Computed values

Crystal & Case & Method & Shortest bond length from Fe to ammonia [Å] & Longest bond length from Fe to ammonia [Å] & d(Fe–OH) [Å] & Distance between iron and the coordinated water oxygen [Å] \\
\hline
aqueous [Fe(NH3)3(OH)(H2O)]⁺ & trigonal bipyramidal, quintet & B3LYP-D4/C-PCM with no outer waters & 2.160 & 2.229 & 1.937 & 2.327 \\